Simulation summary

At the DFT-r2SCAN level, Pa3Ru7P4 (space group C2/m) shows an average volume per atom of 15.8 Å³/atom.
According to DFT-r2SCAN, TaCo3Ga2 (space group P-3m1) has an average volume per atom of 12.5 Å³/atom.
According to r2SCAN+rVV10, YTlSn (space group Cmcm) has an average volume per atom of 26.5 Å³/atom.
At the r2SCAN+rVV10 level, Ca₃BiO (space group Pm3̄m) shows an average volume per atom of 22.4 Å³/atom.